{"compound": "P63mc 4H-SiC with 6.25% Cd occupancy of the Si sublattice (3.0×10²¹ cm⁻³)", "system": "neutral impurity under periodic boundary conditions, hexagonal-layer site surrounded by 4 C, site-symmetry group 3m, cell held at the undoped r2SCAN lattice, without spin-orbit coupling", "method": "LAK on r²SCAN geometries", "remark": "not checked against measurements; another form is close in energy, and other methods may prefer it; the valence band edge is ill-defined", "calculated mean energy of the 2nd-lowest spin-majority impurity band within the band gap above the VB edge [eV]": 0.72, "calculated bottom of the second-lowest majority-spin impurity band in the gap above the valence band edge [eV]": 0.20, "calculated second-lowest majority-spin in-gap impurity band, top above E_VBM [eV]": 1.03, "filling of the second-lowest spin-majority impurity band within the gap [%]": 33, "Cd weight of the second-lowest majority-spin in-gap impurity band [%]": 21, "proportion of the second-lowest in-gap impurity band localised on the neighbours of Cd (majority spin) [%]": 57}
{"compound": "InGaZnO4 (R3m) containing 1.4×10²¹ cm⁻³ of Re_Zn defects (11.1% of Zn sites)", "system": "crystal with Ga and Zn in separate layers, ordered array of neutral dopants, lattice fixed at undoped r2SCAN, site symmetry 1, no SOC", "method": "r²SCAN", "remark": "not checked against measurements; another form is close in energy, and other methods may prefer it", "calculated mean energy of the 2nd-lowest spin-majority impurity band within the band gap above the VB edge [eV]": 1.37, "calculated bottom of the second-lowest majority-spin impurity band in the gap above the valence band edge [eV]": 1.35, "calculated second-lowest majority-spin in-gap impurity band, top above E_VBM [eV]": 1.39, "filling of the second-lowest spin-majority impurity band within the gap [%]": 100, "Re weight of the second-lowest majority-spin in-gap impurity band [%]": 68, "proportion of the second-lowest in-gap impurity band localised on the neighbours of Re (majority spin) [%]": 20}